First-principles data

| formula | case | theory | remark | O 1s binding energy shift in the initial-state approximation, relative to the O mean in the pristine film [eV] | initial-state chemical shift of the O 1s XPS binding energy from the same atom's defect-free value [eV] |
|---|---|---|---|---|---|
| amorphous 3:2:1 indium-gallium-zinc oxide | O atom (bonded to 2 In and 1 Ga; to 3 In and 1 Ga without the defect; 3.84 Å from the defect) at an O vacancy (charge +2; the missing O was bonded to 2 In, 1 Ga and 1 Zn; nearest metals In at 2.3 Å, In at 2.3 Å, Ga at 2.3 Å, Zn at 2.4 Å and Ga at 3.6 Å) | r2SCAN meta-GGA | not checked against measurements; a learned potential made the glass; includes a lasting rearrangement of the glass; without the cell's charged background, about 0.2 eV higher per unit of positive charge; with the core hole its sign may differ | -0.20 | -0.86 |
| amorphous indium zinc oxide with an atomic In:Zn ratio of 1:5 | O atom (bonded to 1 In and 3 Zn; 3.59 Å from the defect) at an O vacancy holding one H (charge -1; as H on metal; the missing O was bonded to 2 In and 2 Zn; nearest metals Zn at 1.8 Å, Zn at 2.0 Å, In at 2.3 Å, In at 2.7 Å and Zn at 3.4 Å) | r2SCAN meta-GGA | not checked against measurements; a learned potential made the glass; it may ionize in a larger cell; metals trap two of the electrons, and in HSE06 such forms are almost never as stable as charge +1; without the cell's charged background, about 0.2 eV higher per unit of positive charge; with the core hole its sign may differ | -0.08 | -0.01 |
| amorphous 1:4:1 indium-gallium-zinc oxide | O atom (bonded to 1 In and 3 Ga; 3.72 Å from the defect) at interstitial H (charge -1; as a hydroxyl; nearest metals Ga at 2.5 Å, Ga at 2.5 Å, Ga at 2.7 Å, Ga at 2.9 Å and Zn at 2.9 Å) | r2SCAN meta-GGA | not checked against measurements; a learned potential made the glass; metals trap two of the electrons, and in HSE06 such forms are almost never as stable as charge +1; includes a lasting rearrangement of the glass; without the cell's charged background, about 0.2 eV higher per unit of positive charge; with the core hole its sign may differ | -0.13 | 0.10 |
| amorphous gallium zinc oxide with an atomic Ga:Zn ratio of 2:1 | O atom (bonded to 2 Ga and 1 Zn; 3.39 Å from the defect) at interstitial H (charge -1; as a hydroxyl; nearest metals Ga at 2.5 Å, Ga at 2.7 Å, Ga at 3.1 Å, Ga at 3.3 Å and Ga at 3.3 Å) | r2SCAN meta-GGA | not checked against measurements; a learned potential made the glass; metals trap two of the electrons; includes a lasting rearrangement of the glass; without the cell's charged background, about 0.2 eV higher per unit of positive charge; with the core hole its sign may differ | -0.28 | -0.02 |